DFT results

| crystal | space group | case | method | remark | result |
|---|---|---|---|---|---|
| MnFe3Ni | R3m | - | PBEsol+DMFT | - | maximum long-time d-shell magnetic moment in the paramagnetic phase 0.872 Bohr magnetons; largest unscreened (instantaneous) d-shell local moment 2.177 Bohr magnetons; m*/m_band 1.954 |
| NbV₂Ga₂ | P4/mbm | - | r2SCAN | - | cell parameter a 6.780 Å; c lattice constant 3.239 Å |
| Ti₄ZnN₃ | P6₃/mmc | Bi substituting for Ti (6-fold site), with 3.12% bismuth | v2-sregTM | - | mean density of states in a window of roughly ±0.4 eV centred on E_F 0.472 states/eV per atom |
| Hf₅Sb₃ | Fmmm | neutral Sb monovacancy (10-fold site), 32-atom host supercell | PBEsol | - | mean density of states in a window of roughly ±0.4 eV centred on E_F 0.678 states/eV per atom |
| Y₂ScAu₂ | P4/mbm | - | BLYP | doubtful: it includes the strain energy of another functional's geometry | ΔE_f -0.75 eV atom⁻¹ |
| CuGaTi2O6 | R3 | Co substituting for Cu, 1 in 4 | r2SCAN | - | calculated max. energy gap near E_F 0.627 eV; calculated energy separation between the highest filled and lowest empty states 0.627 eV |
| CaIn₂Te₄ | Cccm | Bi substituting for Te (site 2 of 2), 1 of 16 replaced | r2SCAN | - | cell parameter a 7.253 Å; length of lattice vector b 11.61 Å; c lattice constant 11.62 Å; doped-site bond distance d_avg, averaged over the 2 nearest neighbours 2.891 Å; relative change in volume per atom 0.209 % |
| CaSnN₂ | I-42d | P substituting for N, 1 of 16 replaced | SCAN+rVV10 | doubtful: it includes the strain energy of another functional's geometry | ΔE_sub 0.59 eV |
| Sn₃Ge₅SeTe₇ | P1 | Sb substituting for Te (site 2 of 7), 1 of 14 replaced | PBEsol | - | cell parameter a 4.204 Å; length of lattice vector b 7.475 Å; c lattice constant 14.02 Å; doped-site bond distance d_avg, averaged over the 6 nearest neighbours 2.953 Å; relative change in volume per atom -1.247 % |
| AlMgZnSbO6 | R3 | - | r2SCAN | - | hole effective mass m_h* harmonically averaged over directions 1.998 mₑ; mixing enthalpy with respect to R3 AlZn₂SbO₆ and R3 AlMg₂SbO₆ 3.169 meV/atom |
| PdNi₂Ge₄ | R-3m | - | r2SCAN | - | cell parameter a 3.810 Å; c lattice constant 25.37 Å |
| ordered Ta₂Ge₀.₅Si₀.₅ | P4/mcc | (101) slab, slab thickness = 7.9 Å | PBEsol | - | mean density of states in a window of roughly ±0.2 eV centred on E_F 0.822 states/eV per atom |
| Hf₂ZrTiS₈ | P3m1 | neutral S monovacancy (site 8 of 8), 36-atom supercell, elemental reference states | r2SCAN+D3(BJ)-ATM | - | E_f 4.44 eV |
| WMo₂Se₃Te₃ | Cm | freestanding sheet, layer count 1 | MS0 | doubtful | EA 3.54 eV |
| Ca₂Cr₃O₈ | C2/m | (110) slab, slab thickness = 5.1 Å | HSE06 | doubtful: it includes the strain energy of another functional's geometry | surface energy per unit area 0.64 J/m^2 |
| ZrSOI2 | P-1 | - | SevenNet-l3i5+D3(BJ) (machine-learned potential) | - | bulk modulus B_0 19 GPa |
| UFe₄Al₈ | C2/m | neutral H interstitial, 26-atom host supercell | LDA | - | mean density of states in a window of roughly ±0.4 eV centred on E_F 1.019 states/eV per atom; spin polarization ratio near the Fermi energy 20.86 %; net μ_spin per cell 11.56 Bohr magnetons |
| WCr4Al | F-43m | neutral He interstitial, 24-atom cell | PBEsol | - | mean density of states in a window of roughly ±0.4 eV centred on E_F 0.712 states/eV per atom |
| Cu₂HfS₂Se | C2/m | (001) slab, slab thickness = 13.3 Å | PBEsol | - | surface energy per unit area 0.45 J/m^2 |
| La2PtAl | R3m | (11-20) surface, 6.8 Å film | r2SCAN | - | surface energy per unit area 1.08 J/m^2 |
| Mn₄GeS₈ | F-43m | (001) slab, slab thickness = 13.9 Å | LDA | - | mean density of states in a window of roughly ±0.2 eV centred on E_F 0.527 states/eV per atom; spin polarization ratio near the Fermi energy 26.34 %; maximum atom-resolved spin moment 3.982 Bohr magnetons |
| BaIr₂Sn₂ | Fddd | - | HSE06 | doubtful: it includes the strain energy of another functional's geometry | ΔE_f -0.47 eV atom⁻¹ |
| Ru₅Pt | P-6m2 | - | LDA | - | mean density of states in a window of roughly ±0.2 eV centred on E_F 0.919 states/eV per atom |
| CaWO4 | I41/amd | - | CAM-B3LYP | - | calculated max. energy gap near E_F 9.283 eV; calculated energy separation between the highest filled and lowest empty states 9.283 eV |